Simulation summary

According to HSE06-D3(BJ)//r2SCAN+rVV10, the reaction [C4H9O3P]H* + MoO2Cl2 → [C4H9O3P]MoOCl2(OH)* at a full inhibitor layer of butylphosphonic acid (bound by BuPO3H2 + OH* → PC4H10O3* + H2O; 5.4 per nm²) on amorphous Al2O3 surface with an OH density of 7.2 nm⁻² (1.11 nm² supercell) (remark: not checked against measurements; an unconfirmed saddle; one patch of a glass that a learned potential made; the reference layer relaxed to a lower form; the slab has a lower form) has a ΔETS (vs. separated reactants) of 0.93 eV and an activation barrier relative to the adsorbed state of 1.39 eV.
According to r2SCAN, P21/c ZrO2 co-doped with 3.12% Y and 3.12% Ga on the cation sublattice, charge-compensated by vacancies on 1.56% of O sites (fully relaxed Zr30YGaO63 supercell, one special quasi-random structure) has a mean static dielectric constant at fixed strain of 19.9, a smallest eigenvalue of the static εr tensor at zero strain change of 17.2, an intermediate principal value of the clamped static dielectric tensor of 20.6 and a largest eigenvalue of the static dielectric tensor at fixed strain of 22.0.
At the optB88-vdW//rev-vdW-DF2 level, the reaction Ta(HCl)(NH)Cl4* → Ta(NH)Cl4* + HCl* on N-terminated ε-TaN(10-11) (remark: the same calculation in rev-vdW-DF2 missed its lab check; a lower path, on which other bonds change too, may exist; a reactant or product has no intact minimum; further bonds break past the saddle) shows an activation barrier relative to the adsorbed reactant of 0.66 eV.
At the rev-vdW-DF2 level, MoH2Cp2 adsorbed on Si-terminated Mo5Si3(110) (remark: this method missed its lab check on binding energies) shows a Gibbs adsorption energy within the harmonic approximation at 200 °C and 10 Pa of -0.19 eV, a Gibbs adsorption energy within the harmonic approximation at 300 °C and 10 Pa of 0.09 eV and a Gibbs adsorption energy within the harmonic approximation at 400 °C and 10 Pa of 0.37 eV.
At the r2SCAN+rVV10 level, the reaction tBuCOOH → O2CtBu* + H* (by O-H scission, opening one of the surface's Si-O bonds; tBuCOOH = pivalic acid) on SiOCH, modeled as methylated amorphous SiO2 with 2.8 Si-CH3 and 1.4 OH per nm² (1.45 nm² supercell) (remark: not checked against measurements; one patch of a glass that a learned potential made; the slab may have a lower form) shows a ΔEr for forming the adsorbed products from the non-interacting reactants of -0.76 eV.
At the B2GP-PLYP-D3(BJ)//ωB97X-D3(BJ) level, gaseous WCl5(NHMe) (name: pentachloro(methylamido)tungsten) (remark: not checked against measurements) shows a vertical IE of 9.94 eV, an EA_v of 3.22 eV, an adiabatic electron affinity Eea of 3.50 eV and a vertical detachment energy of the anion of 3.62 eV.
At the HSE06 level, O-vacancy defect near the interface of an amorphous HfO2 film on amorphous In3GaZn2O8 (site in the amorphous In3GaZn2O8 film, 6.4 Å off interface 1, bonds to 1 gallium, 2 indium and 1 zinc) (remark: one site in one model; one charge is only metastable; not converged with the cell's size; a lower structure may be missing; this method missed its lab check) shows a (+2/+1) charge transition level above the a-In3GaZn2O8 VBM of 3.74 eV, an energy from the +2/+1 transition level up to the amorphous In3GaZn2O8 CBM of -1.48 eV, a (+2/+1) charge transition level above the a-HfO2 VBM of 3.90 eV and an energy from the +2/+1 transition level up to the amorphous HfO2 CBM of 1.65 eV.
According to r2SCAN, W diffusion by exchange with a vacancy in Ti2AlN in P63/mmc (substituting for Al, as a complex with a vacant Al site) has a Q_Bader(W), lowest-energy state of -2.20 e, a magnetic moment of W in the lowest-energy state of 0.01 Bohr magnetons, a ΔV_rel (ground state) of -0.6 Å^3, a d_min(W-Ti) in the lowest-energy configuration of 2.80 Å and a d_min(W-Al) in the lowest-energy configuration of 2.92 Å.
At the ωB97X-D3(BJ) level, gaseous Si(CF3)Cl⁻ (doublet, anion of: chloro(trifluoromethyl)silicon) shows a zero point energy (ZPE) of 0.398 eV, a lowest harmonic vibrational wavenumber of 58 cm⁻¹ and a maximum harmonic vibrational wavenumber of 1156 cm⁻¹.
According to RPBE//r2SCAN+rVV10, the reaction CH3* + H* → CH2* + H2(g) (elimination from an adsorbed fragment; the group's H leaves with the other site's H, and its C atom bonds to that site) at two neighbouring atoms of a step's edge (Si-CH3 and Si-H) on otherwise H-terminated 4H-SiC(000-1) with bilayer steps (2.62 nm² surface cell) (remark: not checked against measurements) has a reaction energy with products at infinite separation of 2.32 eV, a reaction energy ΔE before by-product desorption, products adsorbed of 2.34 eV and an energy required to desorb the gaseous product of -0.03 eV.
At the ωB97M-V//ωB97X-D3(BJ) level, the gas-phase dissociative ionization e⁻ + AlCl(NMe3) → Al(NMe3) + Cl⁺ + 2 e⁻ (remark: not checked against measurements) shows an Eth (thermochemical, 0 K) of 18.31 eV.
At the r2SCAN level, an H atom (neighbours Ga at 2.18 Å (which has 4 O); nearest O at 2.31 and 2.44 Å) with the most spin in its sphere at interstitial H (charge 0; as H on metal; nearest metals Ga at 2.2 Å, In at 2.8 Å, Ga at 2.8 Å, Ga at 3.0 Å and Ga at 3.1 Å) in amorphous In-Ga oxide (In:Ga = 1:5) (remark: a learned potential made the glass; the structure isn't a minimum in HSE06; this form is never the stable one in HSE06) shows a one-third of the trace of the ¹H hyperfine tensor of 1285 MHz, a smallest-magnitude principal value of the ¹H hyperfine tensor of 1281 MHz, a second-strongest principal hyperfine coupling to the hydrogen-1 nucleus of 1283 MHz and an A_max(¹H) (hyperfine principal value of largest magnitude) of 1292 MHz.
At the PBEsol level, La-doped rocksalt Al0.67Sc0.33N with 16.7% of the cation sites substituted (fully relaxed Al24Sc16La8N48 supercell, one special quasi-random structure) (remark: the same calculation in HSE06 missed its lab check) shows a calculated energy gap (counting any defect levels) of 1.14 eV.
According to r2SCAN, a Zn atom (bonded to 4 O; 2.19 Å from the defect) at an O vacancy (charge +2; the missing O was bonded to 3 In and 2 Zn; nearest metals Zn at 2.2 Å, In at 2.4 Å, In at 2.4 Å, Zn at 2.4 Å and In at 2.6 Å) in amorphous oxide of In and Zn in the atomic ratio 1:2 (remark: such values missed their lab check; a learned potential made the glass; the sign means little, as η is near 1) has a C_Q(⁶⁷Zn) of -12.1 MHz and an electric field gradient asymmetry parameter of 0.98.
According to optB88-vdW//rev-vdW-DF2, cyclo[CCHCHCHCH] adsorbed on Rh(111) precovered with 3.0 I per nm² (surface cell area 1.01 nm²) (remark: the same calculation in rev-vdW-DF2 missed its lab check on clean surfaces) has a formation energy w.r.t. CH4(g) + H2(g) of 5.00 eV and a ΔΔE_ads vs. clean surface (positive = weaker binding) of 0.10 eV.
According to r2SCAN, Al vacancy in Al3Zr in I4/mmm (site of multiplicity 4 and symmetry -4m2, D023 structure) has a defect relaxation volume (128-site supercell) of 0.0 Å^3.